First-principles data

| formula | symmetry | system | functional | remark | result |
|---|---|---|---|---|---|
| gas-phase dissociation n-Si4H10⁻ → SiH3SiH2SiH2⁻ + SiH3 | - | parent molecule: tetrasilane | ωB97M-V//ωB97X-D3(BJ) | not checked against measurements | dissociation energy at 0 K 1.26 eV |
| Sc-substituted wurtzite GaN (58.3% cation-site substitution) | - | zero stress, one Sc28Ga20N48 special quasirandom structure (SQS), single-domain | DFT (PBEsol) | not checked against measurements | elastic constant C11 254 GPa; elastic constant C12 163 GPa; elastic constant C13 127 GPa; elastic constant C33 109 GPa; elastic constant C44 97 GPa |
| Mg-Ti co-doped wurtzite Al0.67Sc0.33N with 4.17% Mg and 4.17% Ti on the cation sites | - | zero stress, one Al28Sc16Ti2Mg2N48 special quasirandom structure (SQS) | DFT (PBEsol) | - | longitudinal sound speed along c at open circuit 8.15 km/s |
| native copper oxide modeled as Cu2O(100) with 5.6 bridging OH nm⁻² | - | reaction Hf(NMe2)4 → Hf(NMe2)3* + NMe2* (Hf(NMe2)4 = tetrakis(dimethylamido)hafnium) at a full inhibitor layer of 3-hexyne (bound by hexyne + H* → C6H11*; 2.8 per nm²), less one molecule per cell,, lateral cell area: 1.43 nm² | r2SCAN+rVV10 | not checked against measurements; a product has no bond to the surface, and might desorb | reaction energy (from the separated reactants to the adsorbed products) -0.80 eV |
| a-In-Ga-O (cation ratio In:Ga = 2:1) | - | In atom (bonded to 5 O; 3.37 Å from the defect) at interstitial H (charge -1; as H on metal; nearest metals Ga at 1.5 Å, Ga at 2.6 Å, Ga at 2.9 Å, In at 2.9 Å and In at 3.3 Å) | r2SCAN meta-GGA | such values missed their lab check, which had only other elements; a learned potential made the glass; usually not the lowest form at this charge; includes a lasting rearrangement of the glass; the sign means little, as η is near 1 | quadrupole coupling C_Q of ¹¹⁵In -138 MHz; field-gradient asymmetry η 0.93 |
| gaseous tBu | - | name: tert-butyl radical | ωB97M-V without VV10//ωB97X-D3(BJ) | not checked against measurements | mean static electronic polarizability 8.14 Å³ |
| isolated neutral K–Au atom pair | - | lowest electronic state found, classical scattering, repulsive part of the potential, Au projectile on a stationary K target, lab-frame energy | scalar-relativistic r2SCAN | not checked against measurements | nuclear stopping cross section (at 604 eV) 735 eV Å²; nuclear stopping cross section (at 1811 eV) 1380 eV Å²; nuclear stopping cross section (at 6038 eV) 2540 eV Å²; nuclear stopping cross section (at 18113 eV) 3970 eV Å² |
| gas-phase reaction MoO2Cl2 + C6H5OH → MoO2(OC6H5)Cl + HCl | - | second reactant: a molecular model of a phenolic hydroxyl; surface modeled: an oxidised carbon mask, or a resist | PW6B95-D3(BJ)//ωB97X-D3(BJ) | not checked against measurements | reaction enthalpy at 298 K 12.8 kJ/mol |
| cyclo[C(C)CHCHCHCH]* → cyclo[C(C)CCHCHCH]* + H* on Ru(0001) | - | - | rev-vdW-DF2 | this method missed its lab check | activation barrier from the adsorbed reactant 0.84 eV |
| cubic diamond (C) | - | hydrogen in an interstitial position (H_i), -1 charge state, 1 × 10²⁰ defects per cm³, excluding phonon scattering by free carriers | PBEsol (partly with r2SCAN force constants) + T-matrix and Boltzmann transport | the same calculation in r2SCAN missed its lab check on dopants that give free carriers; from a small supercell, whose images affect the defect strongly | mean phonon-defect scattering rate (4 THz) 0.16 ns⁻¹; mean phonon-defect scattering rate (6 THz) 0.86 ns⁻¹; mean phonon-defect scattering rate (8 THz) 3.2 ns⁻¹; mean phonon-defect scattering rate (12 THz) 25 ns⁻¹; mean phonon-defect scattering rate (16 THz) 90 ns⁻¹; mean phonon-defect scattering rate (24 THz) 51 ns⁻¹ |
| TaP | I4_1md | freestanding 1.74 nm thick membrane with (112) surface orientation, made, asymmetric slab of 16 atomic layers, Ta-terminated top surface, T = 300 K, transport along [11-1] | r2SCAN meta-GGA | not checked against measurements; magnetic here, unlike the bulk, perhaps spuriously; functionals differ widely on its moments | ballistic conductance per width 3.63 G₀/nm; ballistic conductance per cross-sectional area 0.162 ×10¹⁵ S/m²; ratio to the bulk's ballistic conductance per area 5.26; ratio to the bulk's conductivity (at the same constant relaxation time) 2.60; share of the ballistic conductance in the majority spin channel 49 % |
| substitutional F on the O site in amorphous Ga-Zn-O (Ga:Zn = 2:1) | - | Ga–O bond distances of 1.85, 1.90 and 1.90 Å at this oxygen site before the defect is introduced | r2SCAN meta-GGA | a learned potential made the glass; not checked against measurements; one site in one model | reaction energy of filling the O vacancy (negative if favourable) (from ½F2, charge 0 when empty and +1 when filled, Fermi level at the conduction band minimum) -3.64 eV; reaction energy of filling the O vacancy (negative if favourable) (from ½F2, charge +2 when empty and +1 when filled, Fermi level at the conduction band minimum) -4.66 eV |